DFT results

Formula  Symmetry  Case  Functional  Density of states within about 0.4 eV of the Fermi level [states/eV per atom]
N3NbTa2  Pmc2_1, No. 26  neutral B_{i}, 24-atom cell  BLYP  0.244
hcp copper  -  -  GGA-PBEsol  0.308